First-principles data

WTiSi$_2$ [#31], (100) surface, 4.0 Å thick by MACE-MPA-0 (machine-learned potential) => E$_{surf}$ 1.63 J/m²
Au4GaSnSb2 [I4/mmm], (100) surface, 5.6 Å film by HISS (remark: doubtful: it includes the strain energy of another functional's geometry) => E$_{surf}$ 0.45 J/m²
SrAgBi [#166], (11$\bar{2}$0) surface, 5.0 Å thick by BLYP (remark: doubtful: it includes the strain energy of another functional's geometry) => E$_{surf}$ 0.46 J/m²
TiCoAl2 [R-3m], (11-20) surface, 8.3 Å film by WC (remark: doubtful: it includes the strain energy of another functional's geometry) => E$_{surf}$ 1.70 J/m²
Pd$_2$Au$_3$In$_2$ [#12], (100) surface, 8.6 Å thick by vdW-DF3-opt2 (remark: doubtful: it includes the strain energy of another functional's geometry) => E$_{surf}$ 1.35 J/m²
SrSn2Te3 [P-3m1], (11-20) surface, 6.8 Å film by PET-OMat-S (machine-learned potential) => E$_{surf}$ 0.43 J/m²
Ti2In5 [P4/mbm], (100) surface, 5.0 Å film by r²SCAN+rVV10 => E$_{surf}$ 1.44 J/m²
HgGa2Se2 [C2/m], (010) surface, 3.7 Å film by DFT-PBEsol => E$_{surf}$ 0.40 J/m²
EuNiSi2 [Cmcm], (001) surface, 4.0 Å film by PBEsol+U+SOC (remark: not the ground state; doubtful: it includes the strain energy of another functional's geometry) => E$_{surf}$ 1.35 J/m²
HgZn4S3Te2 [R3m], (11-20) surface, 8.1 Å film by DFT-PBEsol => E$_{surf}$ 0.23 J/m²
Au$_3$Ag$_2$In$_2$ [#12], (100) surface, 11.8 Å thick by DFT-r2SCAN (remark: doubtful: it includes the strain energy of another functional's geometry) => E$_{surf}$ 0.65 J/m²
Cu$_2$GeSTe$_2$ [#44], (100) surface, 8.3 Å thick by DFT-PBEsol => E$_{surf}$ 0.39 J/m²
La$_4$YSe$_5$ [#139], (110) surface, 11.9 Å thick by DFT-PBEsol => E$_{surf}$ 0.58 J/m²
Co$_3$Ni$_2$Ag [#187], (11$\bar{2}$0) surface, 5.1 Å thick by PET-OMat-S (machine-learned potential) => E$_{surf}$ 1.85 J/m²
BaCuBiSe3 [P21/m], (010) surface, 4.2 Å film by r²SCAN+SOC (remark: doubtful: it includes the strain energy of another functional's geometry) => E$_{surf}$ 0.37 J/m²
MnFeSn$_4$ [#97], (100) surface, 6.5 Å thick by DFT-r2SCAN (remark: doubtful: it includes the strain energy of another functional's geometry) => E$_{surf}$ 0.86 J/m²